DFT results

* a shorted capacitor of wurtzite AlN (0001) between W(110) electrodes, 10 cation planes thick, bcc W strained to fit the film, abrupt single-domain model, at the interface that the polarization points away from: r²SCAN+rVV10 (remark: not checked against measurements) N_contacts/A for N(film)–W(electrode) 21.6 per nm², minimum distance between N in the film and W in the electrode 2.15 Å, avg. contact length, film N to electrode W 2.39 Å, N_contacts/A for Al(film)–W(electrode) 24.0 per nm², minimum distance between Al in the film and W in the electrode 2.73 Å, avg. contact length, film Al to electrode W 3.00 Å